Computed values

InPO<sub>4</sub> (P6<sub>2</sub>22, No. 180) | LAK (remark: doubtful: it includes the strain energy of another functional's geometry) | formation energy: -2.20 eV/atom
BaCu<sub>4</sub>P<sub>2</sub> (R-3m, No. 166), -1% (0001) biaxial strain | r²SCAN | DOS within ~0.2 eV of E<sub>F</sub>: 0.247 states/eV per atom | strain energy: 2.302 meV atom⁻¹ | average in-plane stress (tensile positive): -2.141 GPa
Ba<sub>3</sub>Mn<sub>2</sub>FeO<sub>9</sub> (P3m1, No. 156), +1.5% (0001) biaxial strain | r²SCAN+rVV10 (remark: doubtful: the smearing may have much effect on the result) | magnetic moment per atom: 0.26 Bohr magnetons per atom
Pb<sub>2</sub>GeF<sub>8</sub> (C2/m, No. 12) | PBEsol | formation energy: -2.42 eV/atom
La2Cu2Zn (Immm) | PBEsol | atomic volume: 21.0 Å^3/atom
Zr<sub>4</sub>FeCu<sub>3</sub> (P4/mmm, No. 123) | PBEsol | v<sub>t</sub> (polycrystal): 2.055 km s⁻¹ | elastic Debye temperature θ<sub>D</sub>: 271.8 K
Sn2HfF8 (C2/m), -1.5% biaxial strain in the (001) plane | rev-vdW-DF2 | theoretical smallest valence-to-conduction band gap at the same k-point: 3.984 eV
Cu2HgSiS2TeSe (P1), -1.5% biaxial strain in the (001) plane | PBEsol (remark: doubtful: the gap is so narrow that the bands may be inverted) | directionally averaged hole effective mass (harmonic mean): 0.169 m_e
NiGeO<sub>3</sub> (R-3, No. 148) | HSE06 | atomic volume: 9.6 Å^3/atom
rocksalt HfN, -1.2% axial strain in the [111] direction | WC | DOS within ~0.2 eV of E<sub>F</sub>: 0.301 states/eV per atom | mean Fermi speed: 10.81 10⁵ m/s | strain energy: 1.717 meV atom⁻¹ | longitudinal stress in uniaxial tension (+) or compression (−): -3.999 GPa
C16H14IN3S2 (P1), at 4.5 GPa | HSE06+D3(BJ) | theoretical VBM–CBM gap: 3.23 eV
HfTiVN<sub>4</sub> (Cmc2<sub>1</sub>, No. 36) | GFN1-xTB (tight binding) (remark: doubtful: it relaxed to a cell whose proportions differ from the given one's by over 8%; without LO-TO splitting) | ω<sub>max</sub>(Γ): 672 cm-1
RbAlS<sub>2</sub> (C2/c, No. 15) | TASK | directionally averaged hole effective mass (harmonic mean): 1.950 m_e | median optical excitation energy: 9.402 eV
Ga<sub>5</sub>AlP<sub>4</sub>Sb<sub>2</sub> (P3m1, No. 156) | r²SCAN0 | theoretical smallest valence-to-conduction band gap at the same k-point: 1.206 eV
Al<sub>2</sub>B<sub>5</sub>N<sub>4</sub>As<sub>3</sub> (Imm2, No. 44) | GFN1-xTB (tight binding) | DOS within ~0.4 eV of E<sub>F</sub>: 0.134 states/eV per atom
Hf<sub>2</sub>TiPd<sub>2</sub>Ni<sub>2</sub>Sb<sub>4</sub> (Pm, No. 6), under 8 GPa pressure | PET-OMat-S (machine-learned potential) | atomic volume: 18.2 Å^3/atom
CrRh<sub>4</sub>NiGa<sub>2</sub> (P4/mmm, No. 123) | optB86b-vdW (remark: doubtful: it includes the strain energy of another functional's geometry) | formation energy: -0.35 eV/atom
HfSSe (P6<sub>3</sub>mc, No. 186), +1.5% axial strain in the [1-100] direction | GW (G₀W₀@r²SCAN) | theoretical smallest valence-to-conduction band gap at the same k-point: 2.559 eV
V<sub>2</sub>Sn<sub>2</sub>S<sub>7</sub>Se (P3m1, No. 156), under 1 GPa pressure | LDA | spin polarization near the Fermi level: 65.36 % | highest spin magnetic moment among all atomic sites: 1.099 μ_B
BiSnPS<sub>6</sub> (R3, No. 146), -1.5% (0001) biaxial strain | r²SCAN+D3(BJ) | theoretical smallest valence-to-conduction band gap at the same k-point: 1.003 eV
MgZnSi<sub>2</sub>P<sub>4</sub>O<sub>16</sub> (C2/m, No. 12) | r²SCAN | effective mass of electrons: 0.51 m_e
ZrRhGa (Pnma, No. 62) | r²SCAN | ρ<sub>calc</sub>: 8.599 g/cc | average nearest-neighbour interatomic distance: 2.614 Å | cell parameter a: 6.605 Å | lattice parameter b: 4.238 Å | c lattice constant: 7.281 Å | d<sub>min</sub>(Rh–any atom): 2.489 Å
NbMoRu<sub>2</sub>Co<sub>2</sub> (Cm, No. 8), -1.5% (001) biaxial strain | LDA | DOS within ~0.4 eV of E<sub>F</sub>: 1.068 states/eV per atom
C<sub>2</sub>H<sub>10</sub>N<sub>2</sub>OSe<sub>3</sub>W (P2<sub>1</sub>/c, No. 14) | HSE06+D3 | average distance from the Se site to its first coordination shell: 2.431 Å